{"formula": "Ga2Te5", "sg": "P21/c", "experimental value": "Ga2Te5 (tetragonal, I4/m): density 5.85 g/cm³ (single crystal, directly measured density)", "xc": "r2SCAN+rVV10", "density [g/cm³]": 5.51, "energy above competing phases [meV/atom]": 51, "cohesive energy [eV/atom]": 2.89}
{"formula": "AgGaTeS", "sg": "Pna2_1", "xc": "r2SCAN", "density [g/cm³]": 5.44, "energy above competing phases [meV/atom]": 37, "cohesive energy [eV/atom]": 3.18}
{"formula": "Ag3TaTe4", "sg": "P-43m", "xc": "r2SCAN+rVV10", "density [g/cm³]": 6.55, "energy above competing phases [meV/atom]": 0, "cohesive energy [eV/atom]": 3.70}
{"formula": "BeAl2S4", "sg": "Pnma", "xc": "r2SCAN+rVV10", "density [g/cm³]": 2.75, "energy above competing phases [meV/atom]": 13, "cohesive energy [eV/atom]": 4.62}
{"formula": "ruthenium monoboride", "sg": "I4_1md", "xc": "r2SCAN", "density [g/cm³]": 9.18, "energy above competing phases [meV/atom]": 80, "cohesive energy [eV/atom]": 6.52, "states at Fermi level [per eV per atom]": 0.61}
{"formula": "WO3", "sg": "P63/mcm", "experimental value": "WO3 (P21/c): density 7.16 g/cm³ (crystalline, approximate), cohesive energy 2439.8 kJ/mol (atomisation enthalpy at 298 K)", "xc": "r2SCAN", "density [g/cm³]": 6.40, "energy above competing phases [meV/atom]": 15, "cohesive energy [eV/atom]": 6.42}
{"formula": "rhombohedral Sb2Se3", "sg": "R-3m", "experimental value": "Sb2Se3 (Pnma): cohesive energy 2.82 eV per atom (heats of formation); Sb2Se3 (orthorhombic, Pnma): density 5.89 g/cm³ (single crystal, 293 K)", "xc": "r2SCAN+rVV10", "density [g/cm³]": 5.86, "energy above competing phases [meV/atom]": 16, "cohesive energy [eV/atom]": 2.99}
{"formula": "TmHS", "sg": "P-6m2", "xc": "r2SCAN", "density [g/cm³]": 7.82, "energy above competing phases [meV/atom]": -82}